Calculated properties

Cd4Te6O13Cl6 (P-1), interstitial O
functional: the study of a defect in DD-RSH-CAM (with r2SCAN+rVV10's lattice and size correction)
donor level below the CBM (DD-RSH-CAM): 4.00 eV

LiNb₃O₈ (P2₁/c, monoclinic), antisite lithium on the niobium sublattice (Li_Nb)
functional: the study of a defect in DD-RSH-CAM (with r2SCAN's lattice and size correction)
donor level below the CBM (DD-RSH-CAM): 3.16 eV
distance of the deepest charge transition level from the closer band edge, calculated with DD-RSH-CAM: 2.84 eV

Cd₃BeTe₄ (P4̄3m, cubic), interstitial magnesium atom (Mgᵢ)
functional: the study of a defect in DD-RSH-CAM (with r2SCAN+rVV10's lattice and size correction)
donor level below the CBM (DD-RSH-CAM): 0.39 eV
distance of the deepest charge transition level from the closer band edge, calculated with DD-RSH-CAM: 0.39 eV

SrCa₂WN₄ (Pbca, orthorhombic), sodium-for-calcium substitution (Na_Ca)
functional: the study of a defect in DD-RSH-CAM (with r2SCAN's lattice and size correction)
donor level below the CBM (DD-RSH-CAM): 3.30 eV
EA − E_VBM of the defect (DD-RSH-CAM): 1.11 eV
distance of the deepest charge transition level from the closer band edge, calculated with DD-RSH-CAM: 1.11 eV

S₈O (Pca2₁, orthorhombic), interstitial lithium atom (Liᵢ)
functional: the study of a defect in DD-RSH-CAM (with r2SCAN+rVV10's lattice and size correction)
donor level below the CBM (DD-RSH-CAM): 1.38 eV
EA − E_VBM of the defect (DD-RSH-CAM): 3.33 eV
distance of the deepest charge transition level from the closer band edge, calculated with DD-RSH-CAM: 1.38 eV

weberite-type La₃TaO₇, hafnium-for-tantalum substitution (Hf_Ta)
functional: the study of a defect in DD-RSH-CAM (with r2SCAN's lattice and size correction)
donor level below the CBM (DD-RSH-CAM): 4.51 eV
EA − E_VBM of the defect (DD-RSH-CAM): 1.87 eV
distance of the deepest charge transition level from the closer band edge, calculated with DD-RSH-CAM: 1.87 eV

ordered Hg₀.₂₅Zn₀.₇₅Te (Pmn2₁, orthorhombic), interstitial aluminum atom (Alᵢ)
functional: the study of a defect in DD-RSH-CAM (with r2SCAN+rVV10's lattice and size correction)
donor level below the CBM (DD-RSH-CAM): 0.32 eV
EA − E_VBM of the defect (DD-RSH-CAM): 1.77 eV
distance of the deepest charge transition level from the closer band edge, calculated with DD-RSH-CAM: 0.39 eV

beta-Al2Te3 (P21/c), interstitial Se
functional: the study of a defect in DD-RSH-CAM (with r2SCAN+rVV10's lattice and size correction)
donor level below the CBM (DD-RSH-CAM): 2.28 eV
EA − E_VBM of the defect (DD-RSH-CAM): 1.93 eV
distance of the deepest charge transition level from the closer band edge, calculated with DD-RSH-CAM: 0.93 eV

ZnO, interstitial hydrogen atom (Hᵢ)
functional: a hydrogen-like model (on r2SCAN's band mass)
remark: a hydrogen-like estimate
donor level below the CBM (DD-RSH-CAM): 0.03 eV
distance of the deepest charge transition level from the closer band edge, calculated with DD-RSH-CAM: 0.03 eV

ordered ZnSe₀.₂₅S₀.₇₅ (R3m, rhombohedral), interstitial tellurium atom (Teᵢ)
functional: the study of a defect in DD-RSH-CAM (with r2SCAN's lattice and size correction)
donor level below the CBM (DD-RSH-CAM): 2.07 eV
EA − E_VBM of the defect (DD-RSH-CAM): 2.94 eV
distance of the deepest charge transition level from the closer band edge, calculated with DD-RSH-CAM: 1.21 eV

InAsS₄ (I4̄, tetragonal), tin-for-indium substitution (Sn_In)
functional: the study of a defect in DD-RSH-CAM (with r2SCAN+rVV10's lattice and size correction)
donor level below the CBM (DD-RSH-CAM): 1.36 eV
EA − E_VBM of the defect (DD-RSH-CAM): 2.45 eV
distance of the deepest charge transition level from the closer band edge, calculated with DD-RSH-CAM: 1.36 eV

β-InSe, gallium-for-selenium substitution (Ga_Se)
functional: the study of a defect in DD-RSH-CAM (with r2SCAN+rVV10's lattice and size correction)
donor level below the CBM (DD-RSH-CAM): 0.43 eV
EA − E_VBM of the defect (DD-RSH-CAM): 1.39 eV
distance of the deepest charge transition level from the closer band edge, calculated with DD-RSH-CAM: 0.43 eV

CuAu-ordered GaAs₀.₅P₀.₅, interstitial zinc atom (Znᵢ)
functional: the study of a defect in DD-RSH-CAM (with r2SCAN's lattice and size correction)
donor level below the CBM (DD-RSH-CAM): 0.46 eV
distance of the deepest charge transition level from the closer band edge, calculated with DD-RSH-CAM: 0.65 eV

CeHf3O8 (P1), In on Hf's site
functional: the study of a defect in DD-RSH-CAM (with r2SCAN's lattice and size correction)
donor level below the CBM (DD-RSH-CAM): 4.01 eV
EA − E_VBM of the defect (DD-RSH-CAM): 1.73 eV
distance of the deepest charge transition level from the closer band edge, calculated with DD-RSH-CAM: 1.73 eV

ordered Ga₀.₅Al₀.₅P (P4̄m2, tetragonal), interstitial carbon atom (Cᵢ)
functional: the study of a defect in DD-RSH-CAM (on r2SCAN's structures)
donor level below the CBM (DD-RSH-CAM): 1.65 eV
EA − E_VBM of the defect (DD-RSH-CAM): 2.01 eV
distance of the deepest charge transition level from the closer band edge, calculated with DD-RSH-CAM: 0.75 eV

MgSiAsP (I2₁2₁2₁, orthorhombic), interstitial fluorine atom (Fᵢ)
functional: the study of a defect in DD-RSH-CAM (with r2SCAN's lattice and size correction)
donor level below the CBM (DD-RSH-CAM): 1.43 eV
EA − E_VBM of the defect (DD-RSH-CAM): 0.60 eV
distance of the deepest charge transition level from the closer band edge, calculated with DD-RSH-CAM: 0.60 eV

Y₃InO₆ (R3̄, rhombohedral), interstitial yttrium (Yᵢ)
functional: the study of a defect in DD-RSH-CAM (with r2SCAN's lattice and size correction)
donor level below the CBM (DD-RSH-CAM): 1.41 eV
EA − E_VBM of the defect (DD-RSH-CAM): 5.87 eV
distance of the deepest charge transition level from the closer band edge, calculated with DD-RSH-CAM: 2.31 eV

TlI-type SnS, interstitial germanium atom (Geᵢ)
functional: a hydrogen-like model (on r2SCAN+rVV10's band mass)
remark: a hydrogen-like estimate
donor level below the CBM (DD-RSH-CAM): 0.00 eV
distance of the deepest charge transition level from the closer band edge, calculated with DD-RSH-CAM: 0.00 eV

wurtzite InAs (P63mc), interstitial H
functional: a hydrogen-like model (on r2SCAN+rVV10's band mass)
remark: a hydrogen-like estimate
donor level below the CBM (DD-RSH-CAM): 0.00 eV
distance of the deepest charge transition level from the closer band edge, calculated with DD-RSH-CAM: 0.00 eV

MgCdTe2 (P-4m2), P on Te's site
functional: the study of a defect in DD-RSH-CAM (with r2SCAN+rVV10's lattice and size correction)
donor level below the CBM (DD-RSH-CAM): 2.24 eV
EA − E_VBM of the defect (DD-RSH-CAM): 0.66 eV
distance of the deepest charge transition level from the closer band edge, calculated with DD-RSH-CAM: 0.66 eV

GeAs2Te4 (R-3m), interstitial As
functional: a hydrogen-like model (on r2SCAN+rVV10's band mass)
remark: a hydrogen-like estimate
donor level below the CBM (DD-RSH-CAM): 0.00 eV

Ca₅Ga₆O₁₄ (Cmc2₁, orthorhombic), interstitial hydrogen atom (Hᵢ)
functional: the study of a defect in DD-RSH-CAM (with r2SCAN's lattice and size correction)
donor level below the CBM (DD-RSH-CAM): 1.27 eV
EA − E_VBM of the defect (DD-RSH-CAM): 5.64 eV
distance of the deepest charge transition level from the closer band edge, calculated with DD-RSH-CAM: 1.27 eV
ΔE_form(H_i, q = +1, EF = E_VBM) from DD-RSH-CAM with a H₂(g) reservoir: -4.23 eV

YF₃ (P3̄c1, trigonal), barium-for-yttrium substitution (Ba_Y)
functional: the study of a defect in DD-RSH-CAM (with r2SCAN's lattice and size correction)
donor level below the CBM (DD-RSH-CAM): 11.14 eV
EA − E_VBM of the defect (DD-RSH-CAM): 3.16 eV
distance of the deepest charge transition level from the closer band edge, calculated with DD-RSH-CAM: 3.16 eV

AlTaO₄ (C2/m, monoclinic), titanium-for-tantalum substitution (Ti_Ta)
functional: the study of a defect in DD-RSH-CAM (with r2SCAN's lattice and size correction)
donor level below the CBM (DD-RSH-CAM): 5.65 eV
EA − E_VBM of the defect (DD-RSH-CAM): 2.83 eV
distance of the deepest charge transition level from the closer band edge, calculated with DD-RSH-CAM: 2.83 eV